Computed values

| Formula | Space group | Theory | Result |
|---|---|---|---|
| WMn2B4 | Immm | DFT (r2SCAN) | plasma frequency ωp 4.60 eV; rms electron group velocity at EF 4.83 ×10⁵ m/s; λ × ρ0 11.9 ×10⁻¹⁶ Ω m²; minimum plasma frequency 4.21 eV; maximum plasma energy ħω_p 4.83 eV; ρ0λ along the best axis 10.5 ×10⁻¹⁶ Ω m² |
| Sr2Ir3ZnGe4 | P-4m2, No. 115 | DFT (r2SCAN) | plasma frequency ωp 4.11 eV; rms electron group velocity at EF 4.58 ×10⁵ m/s; λ × ρ0 14.1 ×10⁻¹⁶ Ω m²; minimum plasma frequency 2.49 eV; maximum plasma energy ħω_p 4.71 eV; ρ0λ along the best axis 10.8 ×10⁻¹⁶ Ω m² |
| AgInCr4Te8 | F-43m, No. 216 | r2SCAN+rVV10 | plasma frequency ωp 0.41 eV; rms electron group velocity at EF 2.26 ×10⁵ m/s; λ × ρ0 821 ×10⁻¹⁶ Ω m²; current spin polarization -51 % |
| TaNb | Pm-3m, No. 221 | DFT (r2SCAN) | plasma frequency ωp 8.93 eV; rms electron group velocity at EF 6.46 ×10⁵ m/s; λ × ρ0 4.18 ×10⁻¹⁶ Ω m² |
| Lu6Ni2Ga | Immm | DFT (r2SCAN) | plasma frequency ωp 1.83 eV; rms electron group velocity at EF 2.02 ×10⁵ m/s; λ × ρ0 33.1 ×10⁻¹⁶ Ω m²; minimum plasma frequency 1.46 eV; maximum plasma energy ħω_p 2.19 eV; ρ0λ along the best axis 24.7 ×10⁻¹⁶ Ω m² |
| ThSn2 | Cmcm, No. 63 | DFT (r2SCAN) | plasma frequency ωp 3.02 eV; rms electron group velocity at EF 5.26 ×10⁵ m/s; λ × ρ0 31.4 ×10⁻¹⁶ Ω m²; minimum plasma frequency 2.16 eV; maximum plasma energy ħω_p 3.36 eV; ρ0λ along the best axis 26.5 ×10⁻¹⁶ Ω m² |
| Hf2WCr3 | R-3m | DFT (r2SCAN) | plasma frequency ωp 3.65 eV; rms electron group velocity at EF 4.35 ×10⁵ m/s; λ × ρ0 17.5 ×10⁻¹⁶ Ω m²; minimum plasma frequency 3.55 eV; maximum plasma energy ħω_p 3.84 eV; ρ0λ along the best axis 17.1 ×10⁻¹⁶ Ω m² |
| Y2RuPt3Ga4 | P-4m2, No. 115 | DFT (r2SCAN) | plasma frequency ωp 4.35 eV; rms electron group velocity at EF 5.50 ×10⁵ m/s; λ × ρ0 15.2 ×10⁻¹⁶ Ω m²; minimum plasma frequency 3.44 eV; maximum plasma energy ħω_p 4.74 eV; ρ0λ along the best axis 12.5 ×10⁻¹⁶ Ω m² |
| FeRh2Pt | I-4m2, No. 119 | DFT (r2SCAN) | plasma frequency ωp 4.53 eV; rms electron group velocity at EF 3.33 ×10⁵ m/s; λ × ρ0 9.55 ×10⁻¹⁶ Ω m²; minimum plasma frequency 4.29 eV; maximum plasma energy ħω_p 4.64 eV; ρ0λ along the best axis 9.34 ×10⁻¹⁶ Ω m² |
| Mo2CuGa5 | P-4m2, No. 115 | DFT (r2SCAN) | plasma frequency ωp 1.11 eV; rms electron group velocity at EF 2.25 ×10⁵ m/s; λ × ρ0 117 ×10⁻¹⁶ Ω m²; minimum plasma frequency 0.68 eV; maximum plasma energy ħω_p 1.66 eV; ρ0λ along the best axis 58.8 ×10⁻¹⁶ Ω m² |
| MnPd3Cu4 | I4/mmm, No. 139 | DFT (r2SCAN) | plasma frequency ωp 4.51 eV; rms electron group velocity at EF 4.91 ×10⁵ m/s; λ × ρ0 14.0 ×10⁻¹⁶ Ω m²; minimum plasma frequency 4.35 eV; maximum plasma energy ħω_p 4.58 eV; ρ0λ along the best axis 13.4 ×10⁻¹⁶ Ω m² |
| ScZn11Ge | C2/m, No. 12 | DFT (r2SCAN) | plasma frequency ωp 5.25 eV; rms electron group velocity at EF 7.87 ×10⁵ m/s; λ × ρ0 15.1 ×10⁻¹⁶ Ω m²; minimum plasma frequency 4.62 eV; maximum plasma energy ħω_p 6.11 eV; ρ0λ along the best axis 11.9 ×10⁻¹⁶ Ω m² |